| Crystal | Case | Functional | Remark | Core-level Zn 2p binding-energy shift (relative to its element's mean in the defect-free film) [eV] |
|---|---|---|---|---|
| amorphous InGaZnO4 generated with a cooling rate of 270 K/ps | Zn atom (neighbours O at 1.86, 1.94, 2.08 and 2.11 Å; nearest metal In at 3.02 Å; 2.69 Å from the defect) at an O vacancy (charge +2; the missing O was bonded to 1 In, 1 Ga and 1 Zn; nearest metals In at 2.6 Å, Zn at 2.7 Å, Zn at 2.8 Å, Ga at 2.9 Å and In at 3.1 Å) | HSE06 ΔSCF on r2SCAN geometries | not checked against measurements; a learned potential made the glass; includes a lasting rearrangement of the glass; without the cell's charged background, about 0.2 eV higher per unit of positive charge | 0.71 |